Calculated properties

SCAN+rVV10 gives Ti₆PdIn (space group No. 200) a N(E) within ~0.2 eV of E_F of 1.115 states/eV per atom.
LDA predicts that Sr₂PdLiN (space group No. 123) has a N(E) within ~0.2 eV of E_F of 0.150 states/eV per atom.
HSE gives Sr₂N₂Cl (space group No. 15) ((001) in-plane biaxial strain of -2%) a N(E) within ~0.2 eV of E_F of 0.118 states/eV per atom, an energy difference ΔE with respect to the unstrained lattice of 4.615 meV per atom and an average in-plane normal stress (+ tensile, − compressive) of -2.076 GPa.
HSE predicts that Ta2ZrWC3 (space group R3m) (on the lattice of Ta2NbWC3) has a N(E) within ~0.2 eV of E_F of 0.283 states/eV per atom.
HSE gives Ta7Mo (space group Cmmm) (-2.4% biaxial strain in the (010) plane, other dimensions held) a N(E) within ~0.2 eV of E_F of 0.929 states/eV per atom, an energy difference ΔE with respect to the unstrained lattice of 31.23 meV per atom and an average in-plane normal stress (+ tensile, − compressive) of -12.89 GPa.
SCAN+rVV10 gives Ti₅Al₂ (space group No. 12) (remark: doubtful: the average over energy may be far from the value at the Fermi level itself, and can even change the other way) a N(E) within ~0.2 eV of E_F of 0.959 states/eV per atom.
LDA gives AlB2-type TaB2 (space group P6/mmm) a N(E) within ~0.2 eV of E_F of 0.326 states/eV per atom and a mean Fermi speed of 9.044 10⁵ m/s.
optB88-vdW gives PtIr₂Cu₃ (space group No. 187) ((0001) in-plane biaxial strain of +2.25%) a N(E) within ~0.2 eV of E_F of 1.218 states/eV per atom and an average in-plane normal stress (+ tensile, − compressive) of 8.825 GPa.
rVV10 predicts that Al₂B (space group No. 164) has a N(E) within ~0.2 eV of E_F of 0.425 states/eV per atom and a mean Fermi speed of 8.723 10⁵ m/s.
HSE predicts that TaRh (space group No. 62) has a N(E) within ~0.2 eV of E_F of 0.303 states/eV per atom.
HISS predicts that CaSc₂Au₃ (space group No. 123) has a N(E) within ~0.2 eV of E_F of 0.486 states/eV per atom.
HSE12 predicts that V₂Ga₃ (space group No. 12) (cell parameters taken from V₂Al₃) has a N(E) within ~0.2 eV of E_F of 0.212 states/eV per atom.
HSE gives Pb₄SiGe₃ (space group No. 156) a N(E) within ~0.2 eV of E_F of 0.063 states/eV per atom, a VRH shear modulus G of 26.79 GPa, a Young's modulus (Voigt–Reuss–Hill average) of 66.88 GPa, an elastic tensor component C11 of 83.90 GPa, an elastic tensor component C12 of 30.78 GPa and an elastic tensor component C13 of 17.81 GPa.
mBEEF gives MgGa₂Zn₂ (space group No. 139) a N(E) within ~0.2 eV of E_F of 0.261 states/eV per atom.
TASK gives CoCu₅ (space group No. 123) (+0.75% uniaxial deformation along [001]) a N(E) within ~0.2 eV of E_F of 0.406 states/eV per atom, a spin polarization ratio near the Fermi energy of -41.98 % and a maximum site-projected spin moment of 1.999 μB.
LDA predicts that Sn₃S₂Se₂Te₂ (space group No. 156) has a N(E) within ~0.2 eV of E_F of 0.324 states/eV per atom.
PBEsol+SOC predicts that Hf2TaS2Se4 (space group P3m1) has a N(E) within ~0.2 eV of E_F of 0.317 states/eV per atom.
HSE gives Pd₃Zn (space group No. 47) (cell parameters taken from Rh₃Zn) (remark: doubtful: the average over energy may be far from the value at the Fermi level itself, and can even change the other way) a N(E) within ~0.2 eV of E_F of 0.423 states/eV per atom.
r²SCAN predicts that Rh₄AgLi (space group No. 47) (shear strain of +2.4% between the [010] and [001] directions) has a N(E) within ~0.2 eV of E_F of 1.105 states/eV per atom, an energy difference ΔE with respect to the unstrained lattice of 2.305 meV per atom and a shear stress τ of 2.196 GPa.
HISS gives HfPd₆Zn (space group No. 123) (under biaxial strain of +1.5% in the (001) plane, other dimensions fixed) a N(E) within ~0.2 eV of E_F of 0.347 states/eV per atom, an energy difference ΔE with respect to the unstrained lattice of 7.526 meV per atom and an average in-plane normal stress (+ tensile, − compressive) of 5.089 GPa.
rVV10 predicts that NbMoSeTe3 (space group P3m1) (+1.5% biaxial strain in the (0001) plane) (remark: doubtful: two programs disagree under rVV10) has a N(E) within ~0.2 eV of E_F of 0.487 states/eV per atom.
BEEF-vdW predicts that NbRh2Hg (space group I4/mmm) (+2% biaxial strain in the (001) plane) has a N(E) within ~0.2 eV of E_F of 0.466 states/eV per atom, a mean Fermi speed of 4.719 10⁵ m/s, an energy difference ΔE with respect to the unstrained lattice of 6.635 meV per atom and an average in-plane normal stress (+ tensile, − compressive) of 3.261 GPa.
GGA-PBEsol gives Y₂CuAg (space group No. 38) a N(E) within ~0.2 eV of E_F of 0.879 states/eV per atom, a mean Fermi speed of 3.173 10⁵ m/s, a VRH shear modulus G of 14.58 GPa, a Young's modulus (Voigt–Reuss–Hill average) of 40.98 GPa, a Poisson's ratio (Voigt–Reuss–Hill average) of 0.405 and a polycrystalline longitudinal sound velocity of 3.757 km s⁻¹.
HSE12s predicts that Nb₂Ni (space group No. 194) has a N(E) within ~0.2 eV of E_F of 0.980 states/eV per atom.